Task: estimate the DFT (r2SCAN) result for an O vacancy with added 2 H near the interface of amorphous HfO2 on amorphous InGaZn4O7 (6.7 Å into the amorphous InGaZn4O7 from interface 1) (remark: one site in one model; a lower structure may be missing; not checked against measurements).
Answer: binding energy (positive if bound) relative to 2 free H atoms (charge +2 before and after) 4.51 eV

Q: What does DFT (r2SCAN) give for a vacant O site with 2 hydrogen atoms introduced, located close to where amorphous Al2O3 meets the (001) face of bixbyite In2O3 (2.4 Å from interface 1, on the bixbyite In2O3 side) (remark: one site in one model; the passivant doesn't stay bonded at the defect; a nearby site is lower; a lower state of another sort isn't counted; its depth differs with its charge; not checked against measurements)?
A: The binding energy (positive if bound) relative to 2 free H atoms (Fermi level at the VBM of bixbyite In2O3) is 7.84 eV and the binding energy (positive if bound) relative to 2 free H atoms (Fermi level at mid-gap of bixbyite In2O3) is 6.18 eV.

Q: What does DFT (r2SCAN) give for an O vacancy with added 2 H near the interface of amorphous Al2O3 on amorphous In3GaZn2O8 (6.7 Å into the amorphous In3GaZn2O8 from interface 2) (remark: one site in one model; the defect moves or rebonds away from this site; a lower structure may be missing; the passivant doesn't stay bonded at the defect; not checked against measurements)?
A: The binding energy (positive if bound) relative to 2 free H atoms (charge +2 before and after) is 4.94 eV.

Q: What does DFT (r2SCAN) give for an O vacancy with added 2 H near the interface of amorphous SiO2 on amorphous InGaZnO4 (model 2) (5.7 Å into the amorphous SiO2 from interface 2) (remark: one site in one model; not checked against measurements)?
A: The binding energy (positive if bound) relative to 2 free H atoms (charge +2 before and after) is 4.56 eV, the binding energy (positive if bound) relative to 2 free H atoms (charge 0 before and after) is 6.87 eV and the binding energy (positive if bound) relative to 2 free H atoms (Fermi level at the CBM of amorphous InGaZnO4) is 6.39 eV.

Task: estimate the DFT (r2SCAN) result for an O vacancy with added 2 H near the interface of amorphous HfO2 on amorphous SiO2 (0.3 Å into the amorphous HfO2 from interface 1) (remark: one site in one model; a lower structure may be missing; the passivant doesn't stay bonded at the defect; a nearby site is lower; a lower state of another sort isn't counted; an unsure charge correction; not checked against measurements).
Answer: binding energy (positive if bound) relative to 2 free H atoms (Fermi level at the VBM of amorphous HfO2) 7.73 eV

Task: estimate the HISS result for V_O + 2 H near the a-Al2O3/a-InGaZnO4 interface (in the amorphous InGaZnO4, 2.5 Å away from interface 2) (remark: one site in one model; a nearby site is lower; a lower state of another sort isn't counted; a lower structure may be missing; the passivant doesn't stay bonded at the defect; includes a wider rearrangement of the stack; an unsure charge correction; not checked against measurements).
Answer: binding energy (positive if bound) relative to 2 free H atoms (Fermi level at the VBM of amorphous InGaZnO4) 11.82 eV and binding energy (positive if bound) relative to 2 free H atoms (Fermi level at mid-gap of amorphous InGaZnO4) 8.26 eV

Q: What does hybrid DFT (HSE06) give for a Si vacancy with added 2 H near the interface of HfO2/SiO2 on Si0.75Ge0.25(001) strained to Si (3.1 Å into the Si0.75Ge0.25 from interface 1, the upper (001) face of Si0.75Ge0.25 against SiO2) (remark: one site in one model; the defect moves or rebonds away from this site; an unsure charge correction; not checked against measurements)?
A: The binding energy (positive if bound) relative to 2 free H atoms (Fermi level at the VBM of Si0.75Ge0.25) is 4.22 eV, the binding energy (positive if bound) relative to 2 free H atoms (Fermi level at mid-gap of Si0.75Ge0.25) is 2.39 eV and the binding energy (positive if bound) relative to 2 free H atoms (Fermi level at the CBM of Si0.75Ge0.25) is 0.76 eV.

Q: What does DFT (r2SCAN) give for V_O + 2 H near the a-Al2O3/a-InGaZn4O7 interface (in the amorphous Al2O3, 5.2 Å away from interface 1) (remark: one site in one model; not checked against measurements)?
A: The binding energy (positive if bound) relative to 2 free H atoms (charge 0 before and after) is 5.67 eV.

Q: What does hybrid DFT (HSE06) give for V_O + 2 H near the a-HfO2/a-InGaZnO4 interface (in the amorphous InGaZnO4, 2.4 Å away from interface 1) (remark: one site in one model; includes a wider rearrangement of the stack; not checked against measurements)?
A: The binding energy (positive if bound) relative to 2 free H atoms (charge +1 before and after) is 5.24 eV and the binding energy (positive if bound) relative to 2 free H atoms (charge 0 before and after) is 4.54 eV.

Task: estimate the hybrid DFT (HSE06) result for an O vacancy with added 2 H near the interface of orthorhombic Hf0.5Zr0.5O2(100) on amorphous SiO2 (0.7 Å into the orthorhombic Hf0.5Zr0.5O2 from interface 1) (remark: one site in one model; the passivant doesn't stay bonded at the defect; its depth differs with its charge; not checked against measurements).
Answer: binding energy (positive if bound) relative to 2 free H atoms (Fermi level at the VBM of orthorhombic Hf0.5Zr0.5O2) 10.47 eV

Task: estimate the hybrid DFT (HSE06) result for V_O + 2 H near the a-HfO2/a-InGa3Zn2O8 interface (in the amorphous InGa3Zn2O8, 2.5 Å away from interface 1) (remark: one site in one model; not checked against measurements).
Answer: binding energy (positive if bound) relative to 2 free H atoms (charge +1 before and after) 4.77 eV and binding energy (positive if bound) relative to 2 free H atoms (charge 0 before and after) 4.04 eV

Task: estimate the HISS result for V_O + 2 H near the a-Al2O3/a-InGa3Zn2O8 interface (in the amorphous InGa3Zn2O8, 0.3 Å away from interface 1) (remark: one site in one model; includes a wider rearrangement of the stack; a lower structure may be missing; not checked against measurements).
Answer: binding energy (positive if bound) relative to 2 free H atoms (charge +2 before and after) 4.62 eV

Task: estimate the HISS result for a Si vacancy with added 2 H near the interface of Si3N4 on Si(001) (d_int = 3.8 Å (in Si, from interface #1)) (remark: one site in one model; not checked against measurements).
Answer: binding energy (positive if bound) relative to 2 free H atoms (charge +1 before and after) 6.27 eV

Task: estimate the DFT (r2SCAN) result for V_O + 2 H near the a-Al2O3/a-SiO2 interface (in the amorphous Al2O3, 2.1 Å away from interface 1) (remark: one site in one model; not checked against measurements).
Answer: binding energy (positive if bound) relative to 2 free H atoms (charge +1 before and after) 4.23 eV, binding energy (positive if bound) relative to 2 free H atoms (charge 0 before and after) 5.87 eV and binding energy (positive if bound) relative to 2 free H atoms (Fermi level at the CBM of amorphous Al2O3) 5.87 eV

Task: estimate the HISS result for V_O + 2 H near the a-HfO2/a-In3GaZn2O8 interface (in the amorphous In3GaZn2O8, 0.5 Å away from interface 2) (remark: one site in one model; the defect moves or rebonds away from this site; a lower structure may be missing; the passivant doesn't stay bonded at the defect; its depth differs with its charge; not checked against measurements).
Answer: binding energy (positive if bound) relative to 2 free H atoms (Fermi level at the VBM of amorphous In3GaZn2O8) 10.51 eV and binding energy (positive if bound) relative to 2 free H atoms (Fermi level at mid-gap of amorphous In3GaZn2O8) 7.32 eV

Task: estimate the HISS result for a Si vacancy with added 2 H near the interface of SiO2 on the polar faces of 4H-SiC (distance from interface 1 3.2 Å, within 4H-SiC, (0001) Si-face in contact with SiO2) (remark: one site in one model; not checked against measurements).
Answer: binding energy (positive if bound) relative to 2 free H atoms (charge -1 before and after) 8.55 eV, binding energy (positive if bound) relative to 2 free H atoms (charge -2 before and after) 8.70 eV and binding energy (positive if bound) relative to 2 free H atoms (Fermi level at the CBM of 4H-SiC) 8.14 eV